Calculated properties

rock-salt LaP (Fm-3m, No. 225) by DFT (PBEsol) -> density 5.281 g/cm³, mean distance to the nearest neighbour 2.989 Å, lattice constant a 5.978 Å, mean distance from the La site to its 6 nearest neighbours 2.989 Å [expt.: density 5.18 g/cm³ (cubic, theoretical density), a = 6.01 Å (rock-salt)]
epsilon-Au3In, +2.25% biaxial strain in the (001) plane by TPSS -> density of states within about 0.2 eV of the Fermi level 0.329 states/eV per atom
MgCdTe2 (Amm2) by revM11 -> theoretical smallest direct gap 6.282 eV, median energy of the optical transitions 9.764 eV
In4HgTe3 (P2/c) by OFR2 -> density of states within about 0.4 eV of the Fermi level 0.355 states/eV per atom
VMoN2 (Pmm2, No. 25) by RPA@r2SCAN -> formation energy -0.76 eV per atom
La3Al4Ge2 (C2/m, No. 12) by HSE06 hybrid DFT -> elastic Debye temperature 385.1 K
BiPO4 (I41/a, No. 88) by r2SCAN meta-GGA -> theoretical smallest direct gap 4.274 eV
InHfTi2N4 (P2/m, No. 10), +2.25% shear strain between [001] and [010] by CHGNet 0.3.0 (machine-learned potential) -> energy relative to the unstrained cell 0.575 meV/atom, shear stress 0.785 GPa
SrAlB2O6 (R-3) by MACE-MPA-0 (machine-learned potential) -> elastic constant C44 26.25 GPa, Poisson's ratio (Hill average) 0.331, longitudinal speed of sound in a polycrystal 6.591 km/s, transverse speed of sound in a polycrystal 3.314 km/s, elastic Debye temperature 490.7 K
Ti3S2Se2Te2 (P3m1, No. 156) by rev-vdW-DF2 -> density of states within about 0.2 eV of the Fermi level 0.420 states/eV per atom
CoWAs2 (P63/mmc, No. 194) by HSE12s -> volume 14.6 Å³ per atom
ZrSe3, 2D form, +4.8% biaxial strain in its plane by SCAN -> ionization potential 5.78 eV